{"formula": "K2ZnZrSeS3", "sg": "Cm", "xc": "r²SCAN", "optical dielectric constant calculated with r2SCAN": 5.44}
{"formula": "monoclinic Al4(P2S6)3", "sg": "C2", "xc": "r²SCAN", "optical dielectric constant calculated with r2SCAN": 5.70}
{"formula": "InNbO3", "sg": "R-3", "xc": "r²SCAN", "optical dielectric constant calculated with r2SCAN": 6.42}
{"formula": "tetragonal CaMgAlPN4", "sg": "I-4", "xc": "r²SCAN", "optical dielectric constant calculated with r2SCAN": 4.45}
{"formula": "monoclinic Rb3Sr2TaO6", "sg": "C2/m", "xc": "r²SCAN", "optical dielectric constant calculated with r2SCAN": 3.40}
{"formula": "hexagonal NaCuTe", "sg": "P63/mmc", "xc": "r²SCAN", "optical dielectric constant calculated with r2SCAN": 7.60}
{"formula": "Na3La(O2)3", "sg": "P1", "xc": "r²SCAN", "optical dielectric constant calculated with r2SCAN": 3.01}
{"formula": "trigonal SnSb2I2", "sg": "P-3m1", "xc": "r²SCAN", "optical dielectric constant calculated with r2SCAN": 9.28}
{"formula": "Mg3RuI8", "sg": "P63mc", "xc": "r²SCAN", "optical dielectric constant calculated with r2SCAN": 4.90}
{"formula": "tetragonal Cu2GaAlSe4", "sg": "I-4", "measured": "CuAl0.5Ga0.5Se2 (alloy, I-42d): electronic permittivity 6.48 (single crystal, in the basal plane, from reflectivity at 3000-4000 cm-1, infrared reflectivity)", "xc": "r²SCAN", "optical dielectric constant calculated with r2SCAN": 8.09}
{"formula": "MgSnN2", "sg": "P-4m2", "xc": "r²SCAN", "optical dielectric constant calculated with r2SCAN": 5.74}
{"formula": "Cu2BeSiSe2S2", "sg": "Pc", "xc": "r²SCAN", "optical dielectric constant calculated with r2SCAN": 7.04}